Relaxed structures from a DFT study of these cases:
- MoO2Cl2 adsorbed on a full inhibitor layer of aniline (bound by aniline → C6H6N* + ½ H2; 3.9 per nm²) on bare cubic TaN(100), distorted
- the reaction MoO2Cl2 → MoOCl2* + O* at a full inhibitor layer of aniline (bound by aniline → C6H6N* + ½ H2; 3.9 per nm²) on bare cubic TaN(100), distorted
- the reaction MoO2Cl2 → MoO2Cl* + Cl* at a full inhibitor layer of aniline (bound by aniline → C6H6N* + ½ H2; 3.9 per nm²) on bare cubic TaN(100), distorted
- the reaction [C6H5N]H* + MoO2Cl2 → [C6H5N]MoO2Cl* + HCl at a full inhibitor layer of aniline (bound by aniline → C6H6N* + ½ H2; 3.9 per nm²) on bare cubic TaN(100), distorted
- MoO2Cl2 adsorbed on a full inhibitor layer of aniline (bound by aniline → C6H6N* + ½ H2; 3.9 per nm²), less one molecule per cell, on bare cubic TaN(100), distorted
- the reaction MoO2Cl2 → MoO2Cl* + Cl* at a full inhibitor layer of aniline (bound by aniline → C6H6N* + ½ H2; 3.9 per nm²), less one molecule per cell, on bare cubic TaN(100), distorted

They can include metastable forms and reference structures, such as a clean host or a free molecule. Learned potentials proposed many of the starting structures, and made any amorphous part.

A slab (C36ClH35MoN54O2Ta48, net moment 0.6 μB), relaxed in r2SCAN+rVV10 with the first 32 atoms held:
177
Lattice="12.4087 0 0 0 12.4087 0 0 0 25" pbc="T T F"
N 0 0 6
N 3.102 0 6
N 6.204 0 6
N 9.306 0 6
Ta 1.551 1.551 6
Ta 4.653 1.551 6
Ta 7.755 1.551 6
Ta 10.858 1.551 6
N 0 3.102 6
N 3.102 3.102 6
N 6.204 3.102 6
N 9.306 3.102 6
Ta 1.551 4.653 6
Ta 4.653 4.653 6
Ta 7.755 4.653 6
Ta 10.858 4.653 6
N 0 6.204 6
N 3.102 6.204 6
N 6.204 6.204 6
N 9.306 6.204 6
Ta 1.551 7.755 6
Ta 4.653 7.755 6
Ta 7.755 7.755 6
Ta 10.858 7.755 6
N 0 9.306 6
N 3.102 9.306 6
N 6.204 9.306 6
N 9.306 9.306 6
Ta 1.551 10.858 6
Ta 4.653 10.858 6
Ta 7.755 10.858 6
Ta 10.858 10.858 6
N 10.903 1.366 8.049
N 1.534 1.742 8.049
N 7.729 1.726 8.048
N 4.682 7.58 8.041
Ta 9.147 0.015 8.149
N 4.667 1.382 8.121
Ta 3.283 3.113 8.146
N 1.559 4.498 8.126
N 7.801 4.458 8.076
N 4.625 4.847 8.058
N 10.849 4.834 8.063
N 10.85 7.592 8.07
N 7.732 7.922 8.143
N 1.565 7.966 8.057
Ta 9.449 9.294 8.147
N 1.566 10.677 8.058
N 7.752 10.696 8.069
N 4.669 11.05 8.058
N 10.847 11.025 8.135
Ta 0.172 0.002 8.248
Ta 2.929 0.004 8.15
Ta 6.06 3.142 8.246
Ta 9.485 3.079 8.15
Ta 2.952 6.244 8.179
Ta 6.364 6.172 8.2
Ta 9.122 6.215 8.156
Ta 0.141 6.254 8.235
Ta 3.289 9.313 8.17
Ta 12.244 3.1 8.259
Ta 6.054 9.307 8.276
Ta 12.282 9.296 8.287
Ta 6.375 12.385 8.302
Ta 4.731 1.597 10.184
Ta 1.535 4.637 10.173
Ta 10.93 10.79 10.2
Ta 1.55 1.474 10.258
Ta 7.738 1.517 10.259
Ta 10.914 1.573 10.335
N 9.272 3.125 10.349
Ta 10.952 4.516 10.266
Ta 7.67 4.743 10.304
N 9.356 6.176 10.332
Ta 1.454 7.669 10.299
Ta 4.7 10.84 10.278
N 3.153 0.002 10.364
N 9.369 -0.001 10.375
N 3.113 3.082 10.384
Ta 4.728 4.598 10.359
N 3.091 6.178 10.412
N 6.084 6.278 10.396
Ta 10.951 7.791 10.388
Ta 4.656 7.883 10.386
N 3.041 9.343 10.355
N 9.328 9.328 10.389
Ta 1.488 10.906 10.384
Ta 7.712 10.996 10.436
N 12.337 0.001 10.491
N 0.133 3.059 10.501
N 6.29 3.079 10.468
N 12.368 6.102 10.457
Ta 7.727 7.748 10.469
N 6.289 9.355 10.511
N 6.123 0.056 10.566
N 0.075 9.329 10.558
H 6.723 5.843 12.261
O 7.836 7.547 12.287
N 1.794 1.318 12.487
N 7.916 1.478 12.468
C 10.982 1.77 12.548
N 11.001 4.247 12.499
N 1.236 7.223 12.523
N 4.657 10.736 12.499
H 8.872 1.835 12.616
C 4.927 4.219 12.555
H 1.671 6.303 12.627
C 11.179 7.683 12.616
C 4.476 8.243 12.57
C 1.454 11.259 12.586
H 2.62 1.867 12.734
N 7.243 5.071 12.685
C 7.721 11.395 12.652
H 2.841 3.811 12.836
H 10.05 4.457 12.825
H 5.531 11.183 12.798
H 3.899 11.348 12.812
H 1.007 1.848 12.877
H 7.298 2.187 12.871
H 11.553 4.999 12.915
H 4.163 6.166 12.969
H 1.876 7.829 13.047
H 10.732 12.077 12.976
H 0.651 9.352 13.065
C 1.822 0.045 13.219
C 11.311 2.983 13.173
C 12.345 7.238 13.233
H 9.476 8.86 13.2
H 7.442 9.332 13.187
C 4.528 9.473 13.236
C 7.795 0.254 13.26
C 3.827 3.767 13.302
C 6.157 4.307 13.265
C 11.012 0.638 13.384
C 4.256 7.143 13.416
C 10.115 8.054 13.54
C 1.116 10.229 13.48
C 7.591 10.333 13.569
Mo 8.354 6.546 13.915
C 11.812 3.047 14.47
C 2.088 0.124 14.585
C 7.803 0.444 14.639
C 3.91 3.338 14.624
C 6.267 3.782 14.555
C 0.026 6.934 14.617
C 4.456 9.589 14.619
C 11.391 0.696 14.719
C 4.149 7.232 14.8
H 12.092 4.004 14.896
C 10.199 7.747 14.929
C 1.273 10.309 14.858
H 2.429 1.062 15.006
H 7.903 1.45 15.033
H 0.97 6.569 15.014
O 7.289 7.239 14.977
C 7.585 10.499 14.952
H 7.219 3.829 15.062
Cl 9.366 4.718 15.085
H 4.537 10.572 15.071
C 11.851 1.894 15.248
H 3.013 3.059 15.168
C 5.155 3.289 15.23
H 11.381 12.204 15.322
H 4.006 6.328 15.384
C 11.368 7.148 15.448
C 4.268 8.47 15.414
C 1.84 11.448 15.412
H 0.981 9.473 15.483
C 7.706 11.768 15.498
H 9.515 8.224 15.624
H 7.452 9.631 15.587
H 5.267 2.921 16.244
H 12.211 1.945 16.269
H 11.437 6.916 16.503
H 4.219 8.568 16.492
H 2.037 11.516 16.476
H 7.713 11.919 16.571

A slab (C30Cl2H30MoN53O2Ta48), relaxed in r2SCAN+rVV10 with the first 32 atoms held:
166
Lattice="12.4087 0 0 0 12.4087 0 0 0 22.5" pbc="T T F"
N 0 0 6
N 3.102 0 6
N 6.204 0 6
N 9.306 0 6
Ta 1.551 1.551 6
Ta 4.653 1.551 6
Ta 7.755 1.551 6
Ta 10.858 1.551 6
N 0 3.102 6
N 3.102 3.102 6
N 6.204 3.102 6
N 9.306 3.102 6
Ta 1.551 4.653 6
Ta 4.653 4.653 6
Ta 7.755 4.653 6
Ta 10.858 4.653 6
N 0 6.204 6
N 3.102 6.204 6
N 6.204 6.204 6
N 9.306 6.204 6
Ta 1.551 7.755 6
Ta 4.653 7.755 6
Ta 7.755 7.755 6
Ta 10.858 7.755 6
N 0 9.306 6
N 3.102 9.306 6
N 6.204 9.306 6
N 9.306 9.306 6
Ta 1.551 10.858 6
Ta 4.653 10.858 6
Ta 7.755 10.858 6
Ta 10.858 10.858 6
N 7.792 1.738 8.045
N 10.881 4.855 8.04
N 7.767 10.682 8.043
N 4.69 11.069 8.042
Ta 0.191 0.008 8.09
N 4.657 1.385 8.085
Ta 3.276 3.131 8.111
Ta 9.517 3.119 8.15
N 1.558 4.509 8.075
N 7.803 4.472 8.063
N 4.658 4.84 8.085
N 10.867 7.55 8.052
N 4.699 7.59 8.064
N 1.578 7.934 8.074
N 7.711 7.931 8.08
Ta 9.479 9.267 8.13
Ta 12.233 9.268 8.129
N 1.55 10.673 8.072
N 10.871 10.98 8.145
Ta 9.195 0.002 8.169
N 10.88 1.393 8.169
N 1.587 1.728 8.208
Ta 6.077 3.14 8.232
Ta 12.247 3.097 8.191
Ta 2.99 6.24 8.214
Ta 9.159 6.222 8.221
Ta 3.287 9.306 8.162
Ta 6.033 9.338 8.245
Ta 2.92 12.399 8.155
Ta 6.412 0 8.261
Ta 0.143 6.241 8.302
Ta 6.351 6.169 8.263
Ta 4.699 1.666 10.153
Ta 1.643 4.754 10.181
Ta 7.793 7.704 10.173
Ta 7.737 1.461 10.259
N 3.13 3.14 10.345
N 9.313 3.08 10.339
Ta 10.911 4.577 10.251
Ta 7.72 4.683 10.273
Ta 1.468 7.708 10.287
Ta 10.94 7.689 10.348
N 0.002 9.356 10.278
Ta 4.635 10.858 10.253
N 12.367 12.32 10.277
N 9.36 0 10.42
N 3.135 0.111 10.358
N 0.07 3.12 10.399
Ta 4.838 4.636 10.412
Ta 4.651 7.903 10.424
N 3.033 9.306 10.375
N 9.307 9.301 10.374
Ta 1.647 10.865 10.371
Ta 7.692 10.916 10.358
N 6.084 0.027 10.469
Ta 1.466 1.523 10.508
N 6.326 3.044 10.453
N 3.156 6.214 10.491
N 9.336 6.174 10.488
N 6.203 6.311 10.536
N 6.273 9.318 10.475
Ta 10.964 1.506 10.638
N 0.025 6.108 10.558
Ta 10.781 10.789 10.63
O 1.503 11.025 12.222
O 11.102 10.86 12.397
Mo 0.063 0.089 12.455
N 7.616 1.265 12.502
N 11.204 4.415 12.498
H 12.225 4.491 12.514
N 7.624 4.738 12.534
N 1.192 8.046 12.52
N 4.397 10.809 12.468
C 5.174 4.263 12.596
C 11.133 7.694 12.551
C 4.431 8.313 12.606
H 1.304 9.074 12.594
C 7.581 11.173 12.554
H 3.585 11.403 12.67
H 8.523 1.617 12.833
H 6.928 1.942 12.838
C 10.747 1.96 12.75
H 7.763 5.725 12.756
Cl 1.756 1.785 12.904
H 8.44 4.27 12.935
H 10.886 5.28 12.945
H 9.023 7.491 12.904
H 7.569 9.057 12.933
H 5.22 11.275 12.86
H 3.105 3.873 12.993
H 1.987 7.669 13.04
H 4.444 6.229 13.088
C 6.419 4.281 13.246
C 12.362 7.724 13.232
C 4.2 9.559 13.207
C 7.401 12.4 13.209
C 10.835 3.269 13.321
H 10.089 12.377 13.337
C 4.102 3.868 13.416
C 10.01 7.493 13.369
C 7.467 10.042 13.381
C 4.289 7.221 13.48
C 10.364 0.957 13.684
C 3.776 9.705 14.525
C 7.07 0.085 14.559
C 10.569 3.531 14.648
C 6.591 3.921 14.58
C 0.052 7.525 14.606
C 4.244 3.482 14.744
C 10.078 7.309 14.746
C 7.173 10.108 14.736
C 3.923 7.339 14.818
Cl 0.424 11.943 14.808
H 3.543 10.695 14.904
H 6.922 1.062 15.008
C 10.143 1.213 15.049
H 7.582 3.959 15.025
H 10.639 4.553 15.011
H 1.026 7.571 15.083
H 3.375 3.161 15.307
C 5.5 3.503 15.335
H 9.171 7.173 15.326
C 3.638 8.593 15.343
H 7.073 9.197 15.316
C 6.948 11.344 15.328
H 3.835 6.445 15.428
C 11.32 7.307 15.368
C 10.232 2.493 15.532
H 9.881 0.386 15.696
H 5.635 3.207 16.368
H 11.403 7.164 16.439
H 3.309 8.713 16.369
H 6.682 11.417 16.376
H 10.05 2.713 16.577

A slab (C30Cl2H30MoN53O2Ta48), relaxed in r2SCAN+rVV10 with the first 32 atoms held:
166
Lattice="12.4087 0 0 0 12.4087 0 0 0 22.5" pbc="T T F"
N 0 0 6
N 3.102 0 6
N 6.204 0 6
N 9.306 0 6
Ta 1.551 1.551 6
Ta 4.653 1.551 6
Ta 7.755 1.551 6
Ta 10.858 1.551 6
N 0 3.102 6
N 3.102 3.102 6
N 6.204 3.102 6
N 9.306 3.102 6
Ta 1.551 4.653 6
Ta 4.653 4.653 6
Ta 7.755 4.653 6
Ta 10.858 4.653 6
N 0 6.204 6
N 3.102 6.204 6
N 6.204 6.204 6
N 9.306 6.204 6
Ta 1.551 7.755 6
Ta 4.653 7.755 6
Ta 7.755 7.755 6
Ta 10.858 7.755 6
N 0 9.306 6
N 3.102 9.306 6
N 6.204 9.306 6
N 9.306 9.306 6
Ta 1.551 10.858 6
Ta 4.653 10.858 6
Ta 7.755 10.858 6
Ta 10.858 10.858 6
N 10.846 1.359 8.038
N 7.748 1.729 8.045
N 4.617 4.848 8.027
N 1.55 10.687 8.048
N 4.654 11.045 8.041
Ta 3.277 3.088 8.099
N 1.524 4.509 8.065
N 7.773 4.45 8.075
N 10.88 4.834 8.059
N 4.662 7.575 8.06
N 10.791 7.587 8.079
N 7.767 7.924 8.111
N 1.591 7.968 8.06
N 7.728 10.686 8.06
N 10.891 11.052 8.081
Ta 0.201 0.029 8.176
Ta 2.932 0.029 8.15
Ta 6.342 0.012 8.176
Ta 9.135 0.004 8.238
N 4.662 1.419 8.187
N 1.548 1.737 8.218
Ta 6.026 3.131 8.169
Ta 12.227 3.071 8.176
Ta 2.941 6.237 8.198
Ta 6.339 6.175 8.244
Ta 9.146 6.175 8.202
Ta 0.136 6.268 8.227
Ta 3.291 9.311 8.192
Ta 6.031 9.319 8.241
Ta 9.454 9.341 8.196
Ta 12.257 9.274 8.198
Ta 9.471 3.098 8.258
Ta 1.498 4.764 10.155
Ta 7.669 7.672 10.201
Ta 10.792 10.802 10.169
N 3.147 0.032 10.342
Ta 7.774 1.407 10.272
N 6.19 2.953 10.306
N 3.086 3.178 10.259
Ta 4.717 4.612 10.302
Ta 7.663 4.639 10.272
Ta 10.748 4.588 10.268
Ta 1.458 7.758 10.278
Ta 4.721 10.775 10.265
Ta 1.511 10.939 10.263
N 12.398 0.082 10.365
Ta 10.865 1.613 10.359
N 0.044 3.135 10.37
N 3.086 6.218 10.443
Ta 4.637 7.823 10.401
Ta 10.952 7.782 10.397
N 3.029 9.326 10.367
N 0.003 9.392 10.44
Ta 7.817 10.853 10.354
N 6.144 12.405 10.351
N 9.183 3.077 10.469
N 12.348 6.135 10.475
N 6.134 6.228 10.523
N 9.275 6.215 10.473
N 9.305 9.232 10.468
N 6.285 9.287 10.478
N 9.409 12.384 10.479
Ta 1.642 1.635 10.628
Ta 4.513 1.577 10.856
C 4.859 4.132 12.409
N 7.723 1.202 12.512
O 1.437 1.804 12.545
N 10.95 4.367 12.506
N 1.283 7.855 12.517
N 4.641 10.63 12.489
O 4.851 1.016 12.625
C 10.851 1.872 12.555
N 7.298 4.536 12.559
H 11.931 4.644 12.62
C 11.207 7.639 12.6
C 4.507 8.138 12.585
C 7.774 11.103 12.552
H 2.694 4.202 12.66
H 1.474 8.858 12.688
Cl 1.494 11.045 12.733
H 8.585 1.661 12.828
H 6.932 1.759 12.847
H 7.407 5.511 12.85
H 5.47 11.12 12.838
H 3.859 11.221 12.784
H 7.8 8.987 12.916
H 10.934 12.159 12.935
H 8.068 4.04 13.013
H 10.451 5.119 12.989
H 4.313 6.05 13
H 2.072 7.376 12.957
H 9.106 7.449 13.002
C 3.617 3.765 13.086
C 6.018 4.064 13.142
C 10.779 3.1 13.233
C 0.049 7.537 13.236
C 4.492 9.377 13.231
C 7.653 12.324 13.226
Mo 3.139 1.697 13.288
C 10.847 0.737 13.385
C 4.326 7.034 13.437
C 10.102 7.387 13.433
C 7.743 9.967 13.381
C 3.603 3.437 14.507
C 6.033 3.706 14.524
C 7.46 0 14.602
C 10.637 3.193 14.615
C 0.186 7.172 14.574
C 4.306 9.512 14.605
C 10.737 0.803 14.768
C 10.211 7.04 14.777
C 4.149 7.137 14.814
C 7.599 10.025 14.759
H 1.179 7.112 15.011
H 4.287 10.505 15.038
H 7.324 0.973 15.065
H 2.714 3.609 15.114
H 6.975 3.712 15.069
H 10.594 4.171 15.086
C 4.874 3.408 15.183
Cl 3.432 0.437 15.296
H 7.569 9.112 15.342
C 10.605 2.038 15.389
H 4.02 6.237 15.406
H 9.319 6.866 15.37
C 11.471 6.917 15.35
C 4.134 8.393 15.405
C 7.436 11.259 15.376
H 10.739 12.3 15.353
H 4.897 3.171 16.239
H 11.583 6.642 16.392
H 7.278 11.329 16.446
H 10.501 2.108 16.465
H 3.987 8.509 16.473

A slab (C30Cl2H30MoN53O2Ta48), relaxed in r2SCAN+rVV10 with the first 32 atoms held:
166
Lattice="12.4087 0 0 0 12.4087 0 0 0 22.5" pbc="T T F"
N 0 0 6
N 3.102 0 6
N 6.204 0 6
N 9.306 0 6
Ta 1.551 1.551 6
Ta 4.653 1.551 6
Ta 7.755 1.551 6
Ta 10.858 1.551 6
N 0 3.102 6
N 3.102 3.102 6
N 6.204 3.102 6
N 9.306 3.102 6
Ta 1.551 4.653 6
Ta 4.653 4.653 6
Ta 7.755 4.653 6
Ta 10.858 4.653 6
N 0 6.204 6
N 3.102 6.204 6
N 6.204 6.204 6
N 9.306 6.204 6
Ta 1.551 7.755 6
Ta 4.653 7.755 6
Ta 7.755 7.755 6
Ta 10.858 7.755 6
N 0 9.306 6
N 3.102 9.306 6
N 6.204 9.306 6
N 9.306 9.306 6
Ta 1.551 10.858 6
Ta 4.653 10.858 6
Ta 7.755 10.858 6
Ta 10.858 10.858 6
N 7.789 1.748 8.045
N 10.882 4.865 8.041
N 10.863 7.556 8.049
N 7.765 10.685 8.039
N 4.689 11.084 8.037
Ta 0.185 0.018 8.092
N 4.664 1.39 8.08
Ta 3.265 3.124 8.119
N 1.553 4.513 8.07
N 7.804 4.484 8.06
N 4.625 4.842 8.081
N 4.685 7.594 8.068
N 7.697 7.918 8.081
N 1.58 7.957 8.066
Ta 9.468 9.271 8.134
Ta 12.228 9.278 8.128
N 1.544 10.684 8.073
N 10.862 10.986 8.148
Ta 2.919 0.002 8.156
Ta 9.189 0.007 8.179
N 10.869 1.401 8.171
N 1.573 1.734 8.219
Ta 9.51 3.13 8.159
Ta 12.235 3.104 8.176
Ta 6.072 3.152 8.21
Ta 2.976 6.254 8.239
Ta 3.284 9.32 8.192
Ta 6.021 9.342 8.196
Ta 6.415 0.007 8.257
Ta 6.329 6.159 8.258
Ta 9.167 6.224 8.258
Ta 0.153 6.255 8.27
Ta 4.688 1.677 10.148
Ta 10.888 4.592 10.247
Ta 1.656 4.764 10.178
Ta 7.825 7.707 10.177
Ta 4.593 10.875 10.243
Ta 7.738 1.475 10.258
N 9.303 3.09 10.35
Ta 7.726 4.701 10.273
Ta 1.478 7.728 10.278
Ta 10.91 7.71 10.343
N 12.405 9.37 10.273
Ta 7.703 10.939 10.349
N 12.367 12.341 10.279
N 6.082 0.034 10.449
N 9.358 0.026 10.431
N 3.125 0.141 10.372
N 0.055 3.131 10.376
N 6.314 3.062 10.432
N 3.124 3.155 10.353
Ta 4.829 4.661 10.402
Ta 4.614 7.913 10.427
N 3.016 9.317 10.405
N 6.245 9.333 10.408
N 9.29 9.309 10.396
Ta 1.65 10.878 10.378
Ta 1.461 1.543 10.525
N 0.019 6.131 10.517
N 3.158 6.223 10.522
N 9.34 6.177 10.533
N 6.21 6.339 10.521
Ta 10.951 1.518 10.644
Ta 10.764 10.801 10.628
O 1.494 11.047 12.228
O 11.097 10.884 12.392
Mo 0.056 0.113 12.454
N 7.605 1.281 12.501
N 11.206 4.43 12.491
H 12.229 4.49 12.491
N 7.614 4.756 12.533
C 11.127 7.709 12.548
N 1.19 8.053 12.51
N 4.387 10.831 12.462
C 7.576 11.19 12.541
C 5.164 4.288 12.586
C 4.424 8.336 12.61
H 1.304 9.08 12.588
H 7.746 5.745 12.749
H 3.583 11.432 12.675
H 8.509 1.638 12.836
H 6.912 1.954 12.834
C 10.737 1.98 12.756
H 5.219 11.289 12.843
Cl 1.735 1.822 12.917
H 8.431 4.295 12.941
H 10.907 5.301 12.94
H 9.019 7.515 12.916
H 7.56 9.072 12.906
H 3.092 3.908 12.978
H 1.985 7.675 13.032
H 4.458 6.255 13.105
C 7.392 0.005 13.202
C 6.408 4.299 13.24
C 12.359 7.734 13.223
C 4.19 9.583 13.206
C 10.832 3.291 13.32
C 4.089 3.897 13.403
C 10.008 7.513 13.375
C 7.457 10.054 13.359
H 10.081 12.399 13.351
C 4.295 7.247 13.49
C 10.352 0.982 13.693
C 3.768 9.733 14.523
C 7.057 0.09 14.551
C 10.568 3.56 14.646
C 6.574 3.936 14.574
C 0.056 7.531 14.596
C 4.225 3.51 14.731
C 7.156 10.112 14.714
C 10.083 7.33 14.751
C 3.932 7.37 14.829
Cl 0.411 11.968 14.809
H 3.531 10.724 14.898
H 6.907 1.065 15.005
H 7.564 3.971 15.023
H 10.647 4.583 15.005
C 10.13 1.246 15.057
H 1.033 7.573 15.067
H 3.353 3.193 15.292
C 5.48 3.524 15.326
H 9.178 7.199 15.336
C 3.637 8.625 15.347
H 7.051 9.197 15.287
C 6.93 11.344 15.312
H 3.852 6.48 15.444
C 11.328 7.321 15.366
C 10.226 2.528 15.534
H 9.866 0.423 15.708
H 5.609 3.227 16.36
H 11.418 7.178 16.437
H 3.308 8.748 16.372
H 6.66 11.41 16.359
H 10.047 2.753 16.578

A slab (C30Cl2H30MoN53O2Ta48, net moment 1.7 μB), relaxed in r2SCAN+rVV10 with the first 32 atoms held:
166
Lattice="12.4087 0 0 0 12.4087 0 0 0 22.5" pbc="T T F"
N 0 0 6
N 3.102 0 6
N 6.204 0 6
N 9.306 0 6
Ta 1.551 1.551 6
Ta 4.653 1.551 6
Ta 7.755 1.551 6
Ta 10.858 1.551 6
N 0 3.102 6
N 3.102 3.102 6
N 6.204 3.102 6
N 9.306 3.102 6
Ta 1.551 4.653 6
Ta 4.653 4.653 6
Ta 7.755 4.653 6
Ta 10.858 4.653 6
N 0 6.204 6
N 3.102 6.204 6
N 6.204 6.204 6
N 9.306 6.204 6
Ta 1.551 7.755 6
Ta 4.653 7.755 6
Ta 7.755 7.755 6
Ta 10.858 7.755 6
N 0 9.306 6
N 3.102 9.306 6
N 6.204 9.306 6
N 9.306 9.306 6
Ta 1.551 10.858 6
Ta 4.653 10.858 6
Ta 7.755 10.858 6
Ta 10.858 10.858 6
N 7.791 1.741 8.044
N 10.879 4.854 8.041
N 10.86 7.548 8.047
N 7.758 10.689 8.041
N 4.693 11.071 8.039
Ta 0.191 0.011 8.091
N 4.653 1.393 8.122
N 10.883 1.39 8.146
Ta 3.273 3.138 8.117
Ta 9.519 3.118 8.144
N 1.555 4.513 8.117
N 7.805 4.473 8.059
N 4.654 4.849 8.077
N 4.696 7.593 8.058
N 1.58 7.939 8.072
N 7.706 7.934 8.118
Ta 9.469 9.265 8.135
Ta 12.229 9.266 8.126
N 1.549 10.674 8.066
N 10.867 10.976 8.143
Ta 9.192 0.001 8.172
N 1.585 1.731 8.208
Ta 6.072 3.144 8.222
Ta 12.255 3.097 8.227
Ta 2.984 6.245 8.211
Ta 9.152 6.225 8.22
Ta 3.288 9.313 8.162
Ta 6.032 9.338 8.248
Ta 2.921 12.403 8.157
Ta 6.402 0.006 8.267
Ta 0.142 6.244 8.299
Ta 6.351 6.176 8.258
Ta 4.685 1.64 10.168
Ta 1.62 4.731 10.198
Ta 7.776 7.717 10.19
Ta 7.727 1.467 10.258
N 9.295 3.088 10.33
Ta 10.91 4.57 10.255
Ta 7.707 4.688 10.266
Ta 1.461 7.71 10.281
Ta 10.929 7.706 10.342
N 12.405 9.362 10.276
Ta 4.634 10.854 10.255
N 12.35 12.317 10.28
N 9.355 0.003 10.416
N 3.134 0.104 10.368
N 6.308 3.041 10.443
N 3.129 3.134 10.351
Ta 4.834 4.639 10.403
Ta 4.632 7.896 10.421
N 3.024 9.313 10.369
N 9.292 9.309 10.382
Ta 1.635 10.88 10.357
Ta 7.682 10.925 10.363
N 6.081 0.028 10.485
Ta 1.45 1.528 10.498
N 0.084 3.141 10.464
N 0.008 6.117 10.546
N 3.146 6.209 10.48
N 9.329 6.176 10.471
N 6.191 6.315 10.532
N 6.261 9.319 10.486
Ta 10.967 1.539 10.594
Ta 10.774 10.792 10.628
O 1.501 11.006 12.226
O 11.087 10.86 12.402
Mo 0.077 0.041 12.484
N 7.611 1.281 12.501
N 11.17 4.44 12.501
H 12.186 4.565 12.536
N 7.61 4.75 12.527
C 11.124 7.704 12.544
N 1.184 8.045 12.513
N 4.395 10.8 12.469
C 5.162 4.266 12.588
C 4.413 8.304 12.603
H 1.301 9.072 12.588
C 7.58 11.187 12.558
C 10.739 1.977 12.722
H 7.741 5.74 12.74
H 3.582 11.394 12.669
H 8.514 1.644 12.83
H 6.916 1.952 12.831
Cl 1.79 1.721 12.91
H 8.427 4.289 12.934
H 10.808 5.29 12.944
H 9.014 7.505 12.897
H 7.568 9.073 12.942
H 5.216 11.267 12.862
H 3.096 3.856 12.98
H 1.978 7.665 13.033
H 4.403 6.218 13.08
C 7.404 0.008 13.211
C 6.407 4.291 13.24
C 12.353 7.725 13.224
C 4.197 9.55 13.208
C 10.832 3.276 13.311
H 10.098 12.386 13.295
C 4.093 3.861 13.406
C 10 7.5 13.362
C 7.468 10.059 13.388
C 4.262 7.211 13.475
C 10.374 0.963 13.65
C 3.785 9.697 14.529
C 7.079 0.105 14.562
C 10.579 3.52 14.646
C 6.578 3.934 14.575
C 0.044 7.515 14.596
C 4.235 3.48 14.735
C 10.069 7.305 14.738
C 7.178 10.128 14.744
C 3.906 7.329 14.815
Cl 0.425 11.893 14.825
H 3.567 10.689 14.912
H 6.934 1.083 15.009
C 10.157 1.2 15.019
H 7.569 3.981 15.022
H 10.652 4.538 15.02
H 1.018 7.556 15.072
H 3.367 3.152 15.297
C 5.49 3.512 15.329
H 9.162 7.166 15.317
C 3.64 8.586 15.346
H 7.079 9.218 15.326
C 6.957 11.365 15.334
H 3.811 6.435 15.423
C 11.312 7.294 15.358
C 10.252 2.473 15.52
H 9.899 0.363 15.655
H 5.625 3.221 16.364
H 11.396 7.145 16.428
H 3.319 8.707 16.374
H 6.695 11.441 16.383
H 10.082 2.677 16.57
